Crystal & Symmetry & Case & Theory & Remark & Result \\
\hline
bare Cu(111) & - & C atom (bonded to H, 2 C and Mg; one of 4 alike) of intact adsorbed MgCp2, coverage 1.14 per nm² & RPBE ΔSCF on r²SCAN+rVV10 geometries & not checked against measurements; partly dissociated, with a bond stretched by over 18%; at best metastable, as a reacted form is lower & core-level C 1s binding-energy shift (relative to C bonded to H, 2 C and Mg in gaseous MgCp2, after adding the adsorbate-free surface's work function) -1.22 eV \\
bare Rh(111) & - & C atom (in C4MoO4; bonded to O and Mo, and to 3 Rh of the surface) of reacted Mo(CO)6 (split into C4MoO4 (on Rh) and 2 × CO (on Rh)), coverage 1.01 per nm² & r²SCAN ΔSCF on r²SCAN+rVV10 geometries & not checked against measurements; other products may be lower & C 1s core-level shift (work function of the adsorbate-free surface added) with respect to C bound to O and Mo in gaseous molybdenum hexacarbonyl -2.98 eV; initial-state part of the C 1s shift (relative to C bonded to O and Mo in gaseous hexacarbonylmolybdenum, after adding the adsorbate-free surface's work function) 0.14 eV; final-state (screening) part of the C 1s shift (relative to C bonded to O and Mo in gaseous hexacarbonylmolybdenum, after adding the adsorbate-free surface's work function) -3.12 eV \\
bare Ru(0001) & - & C atom (in C6H6N; bonded to H and 2 C, and to Ru of the surface; C-C 1.43 to 1.44 Å, C-surface Ru 2.17 Å; one of 3 alike) of the adsorbed product of the step aniline → NHPh* + H* (aniline dissociates at a bond to H), coverage 0.99 per nm² & r²SCAN ΔSCF on r²SCAN+rVV10 geometries & not checked against measurements; the product may have lower forms & ΔBE(C 1s) vs. C bonded to H and 2 C in C6H5NH2(g) (heavy-neighbor distances 1.39 and 1.40 Å, adsorbate-free surface work function added) -0.61 eV; initial-state part of the C 1s shift (relative to C bonded to H and 2 C in gaseous aniline, 1.39 and 1.40 Å from its heavy neighbours, after adding the adsorbate-free surface's work function) 2.01 eV; final-state (screening) part of the C 1s shift (relative to C bonded to H and 2 C in gaseous aniline, 1.39 and 1.40 Å from its heavy neighbours, after adding the adsorbate-free surface's work function) -2.62 eV \\
low-cristobalite SiO2 (101) facet terminated by single silanols at 4.9/nm² & - & C atom (in C2H8NSi; bonded to 2 H, N and C) of the adsorbed product of the step O-SiH2(NEt2)* → O-SiH2(NHEt)* + CH2=CH2 (earlier: SiH2(NEt2)2 binds at O-H and loses NEt2 as HNEt2), 0.61 nm⁻² coverage & r²SCAN ΔSCF on r²SCAN+rVV10 geometries & not checked against measurements; the product may have lower forms & core-level C 1s binding-energy shift (relative to C bonded to 2 H, N and C in gaseous SiH2(NEt2)2) 0.52 eV; initial-state part of the C 1s shift (relative to C bonded to 2 H, N and C in gaseous SiH2(NEt2)2) 0.89 eV; final-state (screening) part of the C 1s shift (relative to C bonded to 2 H, N and C in gaseous SiH2(NEt2)2) -0.37 eV \\
distorted form of the adsorbate-free c-TaN(100) surface & - & C atom (bonded to 3 H and C) of intact adsorbed acetic acid, 0.65 nm⁻² coverage & RPBE ΔSCF on r²SCAN+rVV10 geometries & not checked against measurements; the thin slab distorts; the surface is metastable, as it has a lower form; the slab is probably too thin, so it may be 0.4 eV off; at best metastable, as a reacted form is lower & EB(C 1s) + Φ(adsorbate-free surface) − EB(C 1s, C bonded to 3 H and C in AcOH gas) -2.45 eV \\
α-Al2O3 & R-3c & C on Al's site next to interstitial H, charge +2, atom: C with 3 O at 1.29 Å, part of the defect & PBEsol ΔSCF on r²SCAN geometries & such values missed their lab check; less sure, as charge may have moved towards the hole & C 1s core-level binding energy shift relative to substitutional C on the Al site in charge state +1 0.37 eV \\
NiAl(110) (clean surface) & - & C atom (bonded to O and Mo; one of 4 alike) of intact adsorbed Mo(CO)6, 1.08 nm⁻² coverage & PBEsol ΔSCF on r²SCAN+rVV10 geometries & not checked against measurements; at best metastable, as a reacted form is lower & C 1s core-level shift (work function of the adsorbate-free surface added) with respect to C bound to O and Mo in gaseous molybdenum hexacarbonyl -2.32 eV \\
hydroxylated monoclinic HfO2(-111), with 2.3 terminal OH and 2.3 bridging OH per nm² & - & C atom (bonded to 2 O and C) of intact adsorbed EtCOOH, coverage 0.76 per nm² & PBEsol ΔSCF on r²SCAN+rVV10 geometries & not checked against measurements; at best metastable, as a reacted form is lower; less sure, as electrons probably drifted into a level that the hole pulls down & core-level C 1s binding-energy shift (relative to C bonded to 2 O and C in gaseous EtCOOH) -0.89 eV \\
β-Si3N4(0001) termination carrying 6.0 NH2 + 6.0 NH per nm² & - & C atom (in C4H8O; bonded to H, O and C, and to N of the surface) of reacted butanal (turned into C4H10NO (with NH2 from the slab, on Si)), 0.67 nm⁻² coverage & r²SCAN ΔSCF on r²SCAN+rVV10 geometries & not checked against measurements; other products may be lower & core-level C 1s binding-energy shift (relative to C bonded to H, O and C in gaseous butanal) -2.20 eV; initial-state part of the C 1s shift (relative to C bonded to H, O and C in gaseous butanal) -0.51 eV; final-state (screening) part of the C 1s shift (relative to C bonded to H, O and C in gaseous butanal) -1.69 eV \\
2×1-reconstructed Si(100) slab with both atoms of every dimer singly H-terminated & - & C atom (in C4H10Al; bonded to 3 H and C; one of 2 alike) of the adsorbed product of the step Si-H* + AlEt3 → Si-AlEt2* + C2H6, 0.85 nm⁻² coverage & HSE06 ΔSCF on r²SCAN+rVV10 geometries & not checked against measurements; the product may have lower forms & EB(C 1s) − EB(C 1s of C bonded to 3 H and C in gaseous AlEt3) -0.86 eV \\
SiO2 on 4H-SiC(11-20) & - & C atom (bonded to 4 Si at 1.85 to 1.92 Å; 3.1 Å from the defect's centre; 5.3 Å into the 4H-SiC from the interface) at a C vacancy (charge +2; 3.8 Å into the 4H-SiC from the interface) in a stack & r²SCAN ΔSCF on HSE06 geometries & atoms' shifts narrowly missed their lab check; one small model of the interface & EB(C 1s) − ⟨EB⟩(C 1s inside defect-free 4H-SiC) 1.04 eV \\
bare amorphous InGaZnO4 & - & C atom (in C2H6N; bonded to 3 H and N; one of 2 alike) of the adsorbed product of the step Ta(NMe2)5 → Ta(NMe2)4* + NMe2*, coverage 0.86 per nm² & PBEsol ΔSCF on r²SCAN+rVV10 geometries & not checked against measurements; one small patch, and a learned potential made the glass; the product may have lower forms & core-level C 1s binding-energy shift (relative to C bonded to 3 H and N in gaseous Ta(NMe2)5) 0.38 eV \\
RuAl(110) (clean surface) & - & C atom (bonded to O and Mo; one of 3 alike) of intact adsorbed Mo(CO)6, 1.00 nm⁻² coverage & r²SCAN ΔSCF on r²SCAN+rVV10 geometries & not checked against measurements; at best metastable, as a reacted form is lower & C 1s core-level shift (work function of the adsorbate-free surface added) with respect to C bound to O and Mo in gaseous molybdenum hexacarbonyl -2.75 eV; initial-state part of the C 1s shift (relative to C bonded to O and Mo in gaseous hexacarbonylmolybdenum, after adding the adsorbate-free surface's work function) -0.25 eV; final-state (screening) part of the C 1s shift (relative to C bonded to O and Mo in gaseous hexacarbonylmolybdenum, after adding the adsorbate-free surface's work function) -2.50 eV \\
bare Ir(111) surface & - & C atom (in C6H18HfN3; bonded to 3 H and N; C-N 1.47 Å; one of 5 alike) of the adsorbed product of the step Hf(NMe2)4 → Hf(NMe2)3* + NMe2*, 0.98 nm⁻² coverage & RPBE ΔSCF on r²SCAN+rVV10 geometries & not checked against measurements; the product may have lower forms & C 1s core-level shift (CLS) referenced to C with 3 H and one N as neighbors in the free Hf(NMe2)4 molecule, with the adsorbate-free substrate's work function added -0.28 eV \\
Mo(110), with half a layer of O in threefold hollows (2×1) & - & C atom (in C4H10Ga; bonded to 3 H and C; one of 2 alike) of reacted GaEt3 (split into C4H10Ga (on O) and C2H5 (on Mo)), coverage 0.89 per nm² & PBEsol ΔSCF on r²SCAN+rVV10 geometries & not checked against measurements; other products may be lower; the hole is probably overscreened in this small cell & C 1s XPS chemical shift from C bound to 3 H and one C in gas-phase Ga(C2H5)3, with the work function of the surface before adsorption added -0.31 eV \\